First-principles data

clean W(110), reaction C2F3O* → CF3* + CO* at a full inhibitor layer of CF3COOH (bound by CF3COOH → C2OF3* + O* + ½ H2; 3.4 per nm²), 1.48 nm² cell | transition-state theory on rev-vdW-DF2//r2SCAN+rVV10 (remark: r2SCAN+rVV10 missed its lab check on layers' densities and losses; faster ways of decomposing weren't searched; the product can fall back, so it assumes a further step that takes 1 s; the products may lie far above their lowest places; with estimated vibrations) | log10 of the net rate per site in s⁻¹ at 150 °C, ignoring competing reactions -13.0 | log10 of the net rate per site in s⁻¹ at 250 °C, ignoring competing reactions -10.6 | log10 of the net rate per site in s⁻¹ at 350 °C, ignoring competing reactions -8.9
a-TiO2 slab with 4.1 surface OH per nm², reaction Ru(acac)2(CO)2 → RuC12H14O6* (in which its C bonds to the surface's O; Ru(acac)2(CO)2 = bis(acetylacetonato)dicarbonylruthenium), 1.46 nm² cell | r2SCAN+rVV10 (remark: not checked against measurements; one patch of a glass that a learned potential made) | reaction energy with the products still adsorbed, referenced to the separated reactants -0.59 eV
amorphous Si3N4 with 4.3 NH2 and 4.3 NH per nm², carrying the product of N-H* + MoCp2H2 → N-MoH2(C5H5)* + CpH, reaction MoH2(C5H5)* + H2 → MoH3(C5H5)* + H* (with that H on an atom that held the fragment), 1.16 nm² cell, gas at 10 Pa | transition-state theory on HSE06-D3(BJ)//r2SCAN+rVV10 (remark: not checked against measurements; includes a rearrangement of the surface; its edge-sharing tetrahedra may be unusually reactive; one patch of a glass that a learned potential made; the slab has a lower form) | kB T² d ln k/dT for the reaction from the adsorbed state at 250 °C 0.69 eV | lg(k/s⁻¹) for the reaction starting from the adsorbed state, 250 °C 6.5 | lg(rf / s⁻¹) per site, reverse reaction excluded, T = 250 °C -3.1
bare Cu(111) versus methylated amorphous SiO2 (a model of SiOCH), with 2.8 Si-CH3 and 1.4 OH per nm², initial uptake of Si(NCO)4 with no inhibitor, precursor at 10 Pa | transition-state theory on rev-vdW-DF2//r2SCAN+rVV10 (no better than guessing on published processes) (remark: this method missed its lab check on sticking probabilities; first steps on ideal surfaces, not a film's selectivity; one patch of a glass that a learned potential made; the limits are for a further step that takes 1 s or no time; the slab may have a lower form; this approach missed its lab check on selectivity; uptake on Cu(111) may be too high) | minimum log10 ratio of the uptake rate on Cu(111) to that on SiOCH at 250 °C -2.0 | minimum log10 ratio of the uptake rate on Cu(111) to that on SiOCH at 350 °C -3.5 | maximum log10 ratio of uptake rates, Cu(111) over SiOCH, at 250 °C (upper bound) 0.3 | maximum log10 ratio of uptake rates, Cu(111) over SiOCH, at 350 °C (upper bound) 0.4
Ru(0001), with a quarter layer of O in hcp hollows (2×2), reaction Ru(tmm)(CO)3 → Ru(tmm)(CO)2* + CO* (Ru(tmm)(CO)3 = tricarbonyl(trimethylenemethane)ruthenium) at a full inhibitor layer of aniline (bound by aniline → C6H6N* + ½ H2; 4.0 per nm²), less one molecule per cell,, 1.76 nm² cell, gas at 10 Pa | transition-state theory on rev-vdW-DF2//r2SCAN+rVV10 (remark: not checked against measurements; a higher saddle may lie on the way; from a constrained structure, not a true saddle; the product can fall back, so it assumes a further step that takes 1 s; the top may be a constrained point on the way into the layer; with estimated vibrations) | log10 of the net rate per site in s⁻¹ at 150 °C, ignoring competing reactions -8.0 | log10 of the net rate per site in s⁻¹ at 250 °C, ignoring competing reactions -9.5 | log10 of the net rate per site in s⁻¹ at 350 °C, ignoring competing reactions -10.5
Si0.5Ge0.5(100), with OH on each dimer's Si and H on its Ge, on alternate sides of the row, reaction O-H* + Ru(EtCp)2 → O-Ru(EtCp)* + EtCpH (Ru(EtCp)2 = bis(ethylcyclopentadienyl)ruthenium) at a full inhibitor layer of (dimethylamino)trimethylsilane (bound by SiMe3(NMe2) + H* → SiC3H9* + C2H7N; 3.3 per nm²), less one molecule per cell,, 1.22 nm² cell | r2SCAN+rVV10 (remark: not checked against measurements; one random arrangement of the alloy) | ΔETS (vs. separated reactants) 1.40 eV | energy barrier with respect to the adsorbed state 2.33 eV | ΔETS = ETS(with inhibitor) − ETS(without inhibitor), best site on each surface 0.35 eV | reaction energy with the products still adsorbed, referenced to the separated reactants 1.21 eV | ΔE, separated reactants → separated products 1.91 eV
hydroxylated monoclinic HfO2(-111), with 2.3 terminal OH and 2.3 bridging OH per nm², reaction O-H* + Ru(EtCp)2 → O-Ru(EtCp)* + EtCpH (Ru(EtCp)2 = bis(ethylcyclopentadienyl)ruthenium), 1.31 nm² cell, gas at 10 Pa | transition-state theory on ωB97M-V//r2SCAN+rVV10 (remark: r2SCAN+rVV10 missed its lab check on sticking probabilities; an upper limit) | log10 of the net rate per site in s⁻¹ at 150 °C, ignoring competing reactions -16.4 | log10 of the net rate per site in s⁻¹ at 250 °C, ignoring competing reactions -13.1 | log10 of the net rate per site in s⁻¹ at 350 °C, ignoring competing reactions -11.1 | log10 of the net rate per site in s⁻¹ at 450 °C, ignoring competing reactions -9.7
a-SiO2 slab with 4.1 surface OH per nm², dicarbonyl(methylcyclopentadienyl)(nitrosyl)molybdenum adsorbed on a full inhibitor layer of bis(dimethylamino)dimethylsilane (bound by SiMe2(NMe2)2 + H* → SiC4H12N* + C2H7N; 2.1 per nm²), less one molecule per cell,, 1.45 nm² cell | ωB97M-V//r2SCAN+rVV10 (remark: not checked against measurements; one patch of a glass that a learned potential made; the reference layer relaxed to a lower form; the slab has a lower form) | E_ads of the molecule (negative = bound) -0.88 eV
Si(100)-(2×1), with one H on each dimer atom, carrying the product of MoOF4 → MoOF4* (with new covalent bonds, with further changes of bonds), reaction MoF4(μ-O)* + H2 → MoHF3(μ-O)* + HF, 1.18 nm² cell, gas at 10 Pa | transition-state theory on r2SCAN+rVV10 (remark: not checked against measurements; a higher saddle may lie on the way; other bonds change too; the precursor's own reaction is doubtful; the saddle may be that of another motion) | kB T² d ln k/dT for the reaction from the adsorbed state at 250 °C 0.85 eV | log₁₀ of the Arrhenius prefactor for the surface reaction starting from the adsorbed state, in s⁻¹, at 250 °C 13.7 | lg(k/s⁻¹) for the reaction starting from the adsorbed state, 250 °C 5.5 | log10 of the back-reaction rate constant in s⁻¹ at 250 °C 11.5 | log10 of the reactive uptake coefficient at 250 °C -8.2
hydroxylated (0001) surface of wurtzite ZnO with 5.6 bridging OH groups per nm², reaction O-[C3H9Si]* + Hf(NMe2)4 → O-Hf(NMe2)3* + [C3H9Si]NMe2 (Hf(NMe2)4 = tetrakis(dimethylamido)hafnium) at a full inhibitor layer of (dimethylamino)trimethylsilane (bound by SiMe3(NMe2) + H* → SiC3H9* + C2H7N; 2.8 per nm²), less one molecule per cell,, 1.44 nm² cell | HSE06-D3(BJ)//r2SCAN+rVV10 (remark: not checked against measurements; the polar slab has an unscreened field) | reaction energy with the products still adsorbed, referenced to the separated reactants -0.52 eV | ΔE, separated reactants → separated products -1.31 eV
disordered RuO2/Ru(0001) with 3.8 OH nm⁻², a stand-in for ruthenium's native oxide, bis(tert-butylimido)bis(dimethylamido)molybdenum adsorbed, 1.57 nm² cell | rev-vdW-DF2//r2SCAN+rVV10 (remark: not checked against measurements; includes a change of the surface's moments; its electronic state is in doubt; one patch of a glass that a learned potential made) | E_ads of the molecule (negative = bound) -2.71 eV
Si0.5Ge0.5(100) (2×1) with a single H on each atom of every dimer versus amorphous SiO2, 4.1 OH/nm², initial uptake of Si3H8 with no inhibitor, precursor at 10 Pa | transition-state theory on HSE06-D3(BJ)//r2SCAN+rVV10 (no better than guessing on published processes) (remark: r2SCAN+rVV10 missed its lab check on sticking probabilities; first steps on ideal surfaces, not a film's selectivity; one patch of a glass that a learned potential made; the slab has a lower form; this approach missed its lab check on selectivity) | log₁₀ of the ratio of uptake rates, H-terminated SiGe to SiO2, at 400 °C -2.0 | log₁₀ of the ratio of uptake rates, H-terminated SiGe to SiO2, at 500 °C -1.6 | log₁₀ of the ratio of uptake rates, H-terminated SiGe to SiO2, at 600 °C -1.3